Task: estimate the r²SCAN result for Zn2ZrO4 in Imma.
Answer: harmonic average of the effective mass of holes over crystal directions 1.419 m0

Q: What does r²SCAN give for AgBaIrH$_6$ in #216?
A: The harmonic average of the effective mass of holes over crystal directions is 1.298 m0.

Q: What does PBEsol give for Li6SbAs in P4/nmm (2 + 2 superlattice)?
A: The harmonic average of the effective mass of holes over crystal directions is 0.308 m0, the shear modulus (VRH average) is 30.53 GPa, the E$_{VRH}$ is 71.81 GPa, the Poisson's ratio ν$_H$ in the Hill approximation is 0.176, the longitudinal sound speed in the polycrystalline material is 4.947 km/s and the v$_t$ (polycrystal) is 3.102 km/s.

Task: estimate the WC result for Ca$_2$ThTe$_2$S$_2$ in #65.
Answer: harmonic average of the effective mass of holes over crystal directions 0.392 m0

Q: What does PBEsol give for TiCoBi in F-43m?
A: The harmonic average of the effective mass of holes over crystal directions is 0.667 m0, the shear modulus (VRH average) is 59.85 GPa, the E$_{VRH}$ is 156.9 GPa, the single-crystal elastic constant C11 is 247.2 GPa and the single-crystal elastic constant C12 is 83.28 GPa.

Q: What does MS0 give for BeCd$_2$Se$_3$ in #156?
A: The harmonic average of the effective mass of holes over crystal directions is 0.353 m0.

Task: estimate the r²SCAN result for LiInAs in P-3m1 (remark: doubtful: the gap is so narrow that the bands may be inverted).
Answer: harmonic average of the effective mass of holes over crystal directions 0.086 m0

Task: estimate the LDA result for BaLaNO in #160.
Answer: harmonic average of the effective mass of holes over crystal directions 1.085 m0